Zr₂CN (R-3m), (10-14) surface plane
functional: r²SCAN
work function Φ: 2.75 eV

SbOCl (P21/c)
functional: r²SCAN+rVV10
mean atomic volume: 20.0 A^3/atom

Hf₂O (P-31m)
functional: r²SCAN
magnetization M: 0.00 μB per atom

Tc₃N (P-6m2)
functional: r²SCAN
magnetization M: 0.00 μB per atom

YZr₄N₆ (Cmcm), (154) surface plane
functional: r²SCAN
work function Φ: 2.68 eV

CuZnF₄ (C2/m)
functional: r²SCAN+U
bulk modulus: 111 GPa

BaTeF6 (R-3)
functional: HSE06
calculated VBM–CBM gap: 5.00 eV

CoNiBe₂ (P4/mmm)
functional: r²SCAN+rVV10
mean atomic volume: 8.5 A^3/atom

Y₃ZrO₆ (R-3), (11-20) surface plane
functional: r²SCAN
valence band maximum below the vacuum level: 3.07 eV

Rb₄Zn₇Pb₆Sb₁₀ (R3c)
functional: HSE06
calculated VBM–CBM gap: 0.33 eV

AlSiS₃ (P-31m)
functional: r²SCAN+rVV10
mean atomic volume: 19.6 A^3/atom

rubidium dimolybdate (P-3m1), (01-11) surface plane
functional: r²SCAN
surface formation energy: 0.20 J m-2

Zr₂NbBeB₅ (Amm2)
functional: r²SCAN
lowest principal value of ρe-ph at 300 K from the r2SCAN functional: 8.55 μΩ cm

Na₃SrTa₄O₁₂ (Im-3)
functional: r²SCAN
magnetization M: 0.00 μB per atom

CuAsTeSe (P21/c), temperature: 300
functional: r²SCAN+rVV10
largest principal value of the r2SCAN BTE lattice thermal conductivity tensor at 300 K: 3.85 W/m·K
average lattice thermal conductivity κL at 300 K without isotope scattering (Boltzmann transport equation, r2SCAN): 2.81 W/m·K
four-phonon contribution to the total scattering rate of heat-carrying phonons at 300 K (BTE, r2SCAN): 11.8 %
r2SCAN BTE mean free path Λ50 at 50% thermal conductivity accumulation at 300 K: 27.9 nm
κ_lat along the a axis at 300 K from the phonon Boltzmann equation in r2SCAN: 0.91 W/m·K
component of the lattice thermal conductivity tensor along b at 300 K (DFT-r2SCAN, BTE): 3.85 W/m·K

Ir₄B₃ (Fmm2)
functional: r²SCAN
magnetization M: 0.00 μB per atom